- amorphous mixed oxide of indium, gallium and zinc in the atomic proportions 2:1:2, In atom (bonded to 5 O; to 6 O without the defect; 2.73 Å from the defect) at an O vacancy (charge +2; the missing O was bonded to 2 In, 1 Ga and 1 Zn; nearest metals Ga at 1.6 Å, Zn at 1.9 Å, In at 2.5 Å, In at 2.7 Å and In at 3.3 Å): DFT-r2SCAN (remark: such values missed their lab check, which had only other elements; a learned potential made the glass; includes a lasting rearrangement of the glass) quadrupole coupling C_Q of ¹¹⁵In -177 MHz, field-gradient asymmetry η 0.61
- the reaction CH3CH2I* → CH3CHI* + H* on Mo(110) precovered with 3.6 PF3 per nm², 1.12 nm² cell: harmonic transition-state theory on RPBE//rev-vdW-DF2 (remark: the path may rise further; only an estimate, as no saddle converged; further bonds break past the saddle) log10 of the forward rate constant in s⁻¹ (200 °C) -1.2, log10 of the forward rate constant in s⁻¹ (300 °C) 1.5, log10 of the forward rate constant in s⁻¹ (400 °C) 3.4